Calculated properties

Calculations on Sn on Ge's site next to a vacancy of Si in zinc-blende SiGe [F-43m] (an ordered alloy, charge +1, spin 1/2, about Cs symmetry, nucleus: Ge with 3 Si at 2.40 to 2.43 Å, with the most spin) with DFT-HSE06 (remark: sensitive to the k-mesh; the isotropic part lacks core polarization) yield a smallest-magnitude principal value of the ⁷³Ge hyperfine tensor of -104 MHz, a ⁷³Ge principal hyperfine coupling constant of intermediate magnitude of -104 MHz and a ⁷³Ge principal hyperfine coupling constant (largest in magnitude) of -149 MHz. Calculations on the gas-phase protolysis SiCl4 + PH3 → PH2SiCl3 + HCl with ωB97M-V//ωB97X-D3(BJ) yield a transmission coefficient κ (Eckart tunneling, highest TS, 100 °C) of 1.9, a transmission coefficient κ (Eckart tunneling, highest TS, 200 °C) of 1.4, a transmission coefficient κ (Eckart tunneling, highest TS, 300 °C) of 1.3 and a transmission coefficient κ (Eckart tunneling, highest TS, 400 °C) of 1.2. With ωB97M-V/SMD//B3LYP-D4, we obtain for the aqueous cleavage of the Si-F bond of Si(OH)3-F by water (helped by F⁻) (3 further explicit waters, etchant at 1 mol/L, associative path) (remark: this method missed its lab check) a product complex (PC) electronic energy relative to infinitely separated reactants of -54.3 kJ/mol. With r2SCAN+rVV10, we obtain for a surface Al atom (bonded to 5 O, and to Br of the adsorbate; 1.6 Å below the adsorbate-free surface's top heavy atom) beside reacted HBr (split into Br (on Al) and H (on O)) on hydroxylated (1-102)-oriented α-Al2O3 slab with 4.1 singly coordinated and 4.1 bridging OH groups per nm² (coverage 0.82 per nm²) (remark: other products may be lower) a minimum Al–O bond length of 1.86 Å, a longest Al–O bond length of 2.04 Å and a surface–adsorbate Al–Br bond length of 2.44 Å. With PBE0-D3(BJ)//ωB97X-D3(BJ), we obtain for the gas-phase ion-pair formation e⁻ + Ga(NH2)(NHtBu)2 → Ga(NHtBu)2⁺ + NH2⁻ + e⁻ (remark: not checked against measurements) a 0 K thermochemical threshold energy of 8.88 eV. Calculations on the etch step (*Ge)SiCl3 + HF(g) + H2O(g) → *GeH + H2O(g) + SiCl3F(g) (HF breaking the last Si-Ge back bond, with H2O as the proton's relay) on H-terminated Ge(111) (one H per surface Ge atom) (1.25 nm² cell) with rev-vdW-DF2//r2SCAN+rVV10 (remark: not checked against measurements) yield an E_coads (both molecules before reaction, negative when bound) of -0.76 eV, an overall reaction energy (isolated reactants to isolated products) of -0.65 eV, an energy of the adsorbed products relative to the separated reactants of -1.05 eV and a ΔE_des for removal of both gas-phase products of 0.40 eV. With B3LYP-D4/C-PCM, we obtain for the first intermediate in the aqueous cleavage of the Si-Ge bond of Si(OH)3-GeH3 (a cluster model of SiGe) by NH2O⁻ (3 further explicit waters, etchant at 1 mol/L, associative path; at this point: adduct) an internuclear distance of the scissile Si–Ge bond to the leaving group of 2.418 Å. Calculations on a slab model of the monoclinic HfO2 (-111) surface (P21/c, free-standing, 6 cation layers) (2×1 cell, bare, doped with 2 La for Hf and 1 O vacancy per 87 Å² cell, dopants in the second cation layer) with PBEsol on r2SCAN+rVV10 geometries (remark: not checked against measurements) yield a reaction energy for La doping that consumes hexagonal La2O3 and yields monoclinic HfO2 of 0.924 eV per La and a change in vacuum-level offset upon doping (face nearer the dopants minus far face) of -0.16 eV. Calculations on O bound to the V vacancy in VSi2 [P6222, no. 180] (O next to 3 Si) with DFT-r2SCAN yield a lowest of the three local vibrational mode energies of O (host atoms fixed) of 43 meV, an O vibrational energy ħω (middle of three modes, frozen host lattice) of 55 meV and a vibrational quantum hν of O in a rigid host (stiffest of three modes) of 68 meV. Calculations on aniline adsorbed on bare amorphous HfO2 (coverage 0.84 per nm², intact) with rev-vdW-DF2//r2SCAN+rVV10 (remark: not checked against measurements; one small patch, and a learned potential made the glass) yield an E_ads (negative for stable adsorption) of -1.85 eV. Calculations on O on N's site near the interface of Al2O3 on GaN(0001) (6.2 Å into the GaN from interface 2, the N face, (000-1), of GaN against Al2O3) with HISS (remark: one site in one model; shallow levels aren't counted) yield a stable charge state across the GaN band gap of 1 e. With transition-state theory on RPBE//r2SCAN+rVV10, we obtain for the etch step (*O)3SiF + CH3F(g) → (*O)2SiF2 + *OCH3 (CH3F breaking the Si-O back bond) on amorphous SiO2 with an areal fluorine density of 4.1 atoms/nm² (at the Si that starts bonded to F at 1.56, O at 1.61, O at 1.62 and O at 1.64 Å, whose 1.61 Å bond breaks, 1.45 nm² cell) (remark: r2SCAN+rVV10 missed its lab check on barriers; one patch of a glass that a learned potential made; one site of one small amorphous model; other bonds change too; the surface is metastable, as it has a lower form) a log₁₀[r(1 Torr, 25 °C)/s⁻¹] for reaction from the gas phase (r per free site) of -48.1, a log₁₀[r(1 Torr, 250 °C)/s⁻¹] for reaction from the gas phase (r per free site) of -26.6 and a log₁₀[r(1 Torr, 600 °C)/s⁻¹] for reaction from the gas phase (r per free site) of -14.9. With transition-state theory on r2SCAN+rVV10, we obtain for one Cl2 molecule in TiSi2O6 (amorphous) (remark: not checked against measurements; a learned potential made the glass; may hold only below about 10^3 Pa; for the intact gas, which may also react with the glass; uncertain by an order of magnitude or more; a real film may be far more permeable; in some cells counted from a lower form of the glass, or a lower path may be missing) a 5-cell median of log₁₀ permeability at 25 °C in the dilute limit, with permeability in mol·m/(m²·s·Pa) of -47.2. With harmonic transition-state theory on RPBE//rev-vdW-DF2, we obtain for Al–Cl bond cleavage in adsorbed AlCpCl2 to AlCpCl* + Cl* on RuAl(110) with mixed Al/Ru termination (remark: an adsorbate's ring lies on the surface, and has nearly left its metal) a base-10 logarithm of the forward reaction rate constant in s⁻¹ at 200 °C of 10.7, a base-10 logarithm of the forward reaction rate constant in s⁻¹ at 300 °C of 11.1, a base-10 logarithm of the forward reaction rate constant in s⁻¹ at 400 °C of 11.4 and a log₁₀(k_−1/s⁻¹), reverse step, per site with θ = 1 for each reacting adsorbate, T = 300 °C of 12.7. Calculations on CuI [F-43m, no. 216] (in shear on (111) along [11-2], other stresses relaxed) with DFT-r2SCAN yield a relative volume change at 42% shear strain of -4.1 %, a relative volume change at 45.5% shear strain of -4.6 %, a relative volume change at 46.4% shear strain of -4.7 %, a relative volume change at 47.2% shear strain of -4.8 % and a relative volume change at 48.1% shear strain of -4.7 %. With transition-state theory with Eckart tunneling on PBE0-D3(BJ)//ωB97X-D3(BJ), we obtain for the gas-phase ligand-exchange reaction PtF6 + Ga(CH3)3 → Pt(CH3)F5 + Ga(CH3)2F (remark: not checked against measurements; in ωB97M-V at 300 °C it's limited by collisions, so only an upper bound; a far lower saddle may exist; overstated, as the saddle lies below the reactants; strong spin-orbit coupling is left out) a log10(k∞/cm³ molecule⁻¹ s⁻¹) at 100 °C of -9.6, a log10(k∞/cm³ molecule⁻¹ s⁻¹) at 200 °C of -9.6, a log10(k∞/cm³ molecule⁻¹ s⁻¹) at 300 °C of -9.5 and a log10(k∞/cm³ molecule⁻¹ s⁻¹) at 400 °C of -9.5.